Calculated properties

compound	theory	d-band center of surface-layer Pt relative to the Fermi level [eV]
Pt(100)	r2SCAN+rVV10	-2.22